DFT results

Task: estimate the HSE06 result for N on O's site near the interface of Al2SiO5 on GaN(0001) (0.8 Å into the amorphous Al2SiO5 from interface 1, the Ga face, (0001), of GaN against Al2SiO5, at a site bonded to 2 Al + 1 Ga) (remark: one site in one model; one charge is only metastable; the glass itself may hold the carrier; not converged with the cell's size; this method missed its lab check; includes rebonding).
Answer: Franck–Condon (vertical) charge transition level, +3 → +2, above the GaN valence band edge 1.70 eV, lattice relaxation energy following the vertical +3 → +2 transition 1.92 eV and ΔQ = (Σ m_i ΔR_i²)^½ between charge states +3 and +2 3.8 amu^½ Å

Q: What does HSE06 give for a vacant N site near the interface of SiO2 on both polar faces of GaN (3.2 Å inside GaN from its N-polar (000-1) interface with SiO2 (interface 2), bonded to 4 Ga) (remark: one site in one model; a metastable level; not converged with the cell's size; this method missed its lab check)?
A: The Franck–Condon (vertical) charge transition level, +3 → +2, above the GaN valence band edge is 1.93 eV, the lattice relaxation energy following the vertical +3 → +2 transition is 1.00 eV, the Franck–Condon (vertical) charge transition level, +2 → +3, above the GaN valence band edge is 0.00 eV, the lattice relaxation energy following the vertical +2 → +3 transition is 0.93 eV and the ΔQ = (Σ m_i ΔR_i²)^½ between charge states +3 and +2 is 3.9 amu^½ Å.

Task: estimate the HSE06 result for an N vacancy near the interface of HfO2 on GaN(0001) (6.2 Å into the GaN from interface 2, the N face, (000-1), of GaN against HfO2, at a site bonded to 4 Ga) (remark: one site in one model; a metastable level; this method missed its lab check; includes rebonding).
Answer: Franck–Condon (vertical) charge transition level, +3 → +2, above the GaN valence band edge 1.67 eV, lattice relaxation energy following the vertical +3 → +2 transition 1.01 eV, Franck–Condon (vertical) charge transition level, +2 → +3, above the GaN valence band edge -0.26 eV, lattice relaxation energy following the vertical +2 → +3 transition 0.91 eV and ΔQ = (Σ m_i ΔR_i²)^½ between charge states +3 and +2 6.0 amu^½ Å

Q: What does HSE06 give for an interface-adjacent H interstitial at the coherent Al0.5Ga0.5N/GaN(0001) heterointerface (d = 6.3 Å from interface 1 into Al0.5Ga0.5N, the Ga face (0001) of GaN against Al0.5Ga0.5N, Ga_1N_1 bonding for q = +1, Al_1Ga_2 bonding for q = -1) (remark: one site in one model; a metastable level; the H stays a proton, with its electrons on the stack's own atoms; its depth differs with its charge; this method missed its lab check; includes rebonding)?
A: The Franck–Condon (vertical) charge transition level, -1 → 0, above the GaN valence band edge is 0.97 eV, the lattice relaxation energy following the vertical -1 → 0 transition is 1.03 eV and the ΔQ = (Σ m_i ΔR_i²)^½ between charge states 0 and -1 is 5.4 amu^½ Å.

Task: estimate the HSE06 result for a Ga vacancy near the interface of pseudomorphic Al0.25Ga0.75N on GaN(0001) (4.2 Å into the GaN from interface 2, the N face, (000-1), of GaN against Al0.25Ga0.75N, at a site bonded to 4 N) (remark: one site in one model; this method missed its lab check).
Answer: Franck–Condon (vertical) charge transition level, 0 → -1, above the GaN valence band edge 1.84 eV, lattice relaxation energy following the vertical 0 → -1 transition 0.45 eV, Franck–Condon (vertical) charge transition level, -1 → 0, above the GaN valence band edge 0.92 eV, lattice relaxation energy following the vertical -1 → 0 transition 0.47 eV and ΔQ = (Σ m_i ΔR_i²)^½ between charge states 0 and -1 1.7 amu^½ Å